Simulation summary

| Compound | Space group | Case | Functional | Remark | Result |
|---|---|---|---|---|---|
| BaHf4S8 | R-3m | Cl substituting for S (site 2 of 2), 1 in 16 | r2SCAN | - | cell length a 7.215 angstrom; unit cell dimension c 22.90 angstrom; average bond length at the dopant site (3 nearest neighbors) 2.688 angstrom; change in cell volume per atom -0.117 % |
| Cu5S4 | I-42m | - | optPBE-vdW | - | density of states N(E) averaged over approximately EF ± 0.4 eV 0.639 states/eV per atom |
| PdAg3 | P63/mmc | (10-11) surface, 10.1 Å thick | HSE06 | - | WF 4.34 eV |
| IrPTe | P21/c | (001) surface, 9.1 Å thick | TPSS | doubtful: it includes the strain energy of another functional's geometry | E_surf 0.97 J m-2 |
| Fe12CoNi3 | Pm-3m | - | PBEsol | - | net magnetic moment μ 2.15 μB/atom |
| Zr3SSe4Te | P3m1 | P_S, 1 out of 4 | r2SCAN+D3(BJ) | - | energy of substitution 2.11 eV |
| Ti4C3Bi | P63/mmc | As_Bi, with 12.5% arsenic | r2SCAN | - | density of states N(E) averaged over approximately EF ± 0.4 eV 0.449 states/eV per atom |
| SnGeSi4 | I-4m2 | Ge_Si[0] (next to 2 Ge and 2 Si), 30-atom host supercell, chemical potentials taken from the elemental phases | r2SCAN | - | defect formation energy -0.02 eV |
| BaC2 | C2/c | Sr substituting for Ba, 1 in 8 | r2SCAN | - | energy of substitution -0.06 eV |
| Hf2VTe6 | P-1 | In substituting for V, 1 in 4 | r2SCAN+rVV10 | - | density of states N(E) averaged over approximately EF ± 0.4 eV 0.407 states/eV per atom; spin polarization near the Fermi level 35.98 %; total spin moment per cell 5.085 Bohr magnetons; largest on-site spin moment 1.914 Bohr magnetons |
| PbZnCd2SSe3 | Pm | - | PBEsol | - | reciprocal of the direction-averaged inverse hole effective mass 1.038 m₀; highest phonon frequency at q = 0 for the cell used in the calculation 266.7 cm⁻¹ |
| YTaN2 | Pnma | (010) surface, 4.8 Å film | HSE06 | - | WF 3.42 eV |